Computed values

When Ba2SbVO6 [Amm2] (on the lattice of Pb2SbVO6) is calculated with AM05, the calculated direct band gap is 1.909 eV.
We ran GGA-PBE on LiSrLaHf3O9 [P3m1] (remark: doubtful) and found that its calculated direct band gap is 3.565 eV.
We ran PW91 on PbB2GeO6 [R-3] and found that its calculated direct band gap is 4.304 eV.
We ran HSE06@PBE on monoclinic ordered CdS$_{0.1}$Se$_{0.9}$ [Cm] (sheared by +3% between the [010] and [100] axes) and found that its calculated direct band gap is 1.361 eV.
We ran GGA-PBE on orthorhombic GeF$_{2}$ (germanium difluoride) [P2$_{1}$2$_{1}$2$_{1}$] and found that its calculated direct band gap is 4.409 eV.
When trigonal As$_{2}$Te$_{2}$ClI [P3m1] is calculated with HSE, the calculated direct band gap is 1.258 eV.
When Mo2S3Te [P3m1] (-0.5% uniaxial strain along [11-20]) is calculated with HSE, the calculated direct band gap is 1.174 eV.
We ran AM05 on LuYAl₂O₆ [R32, no. 155] (under biaxial strain of +2% in the (0001) plane) and found that its calculated direct band gap is 4.759 eV.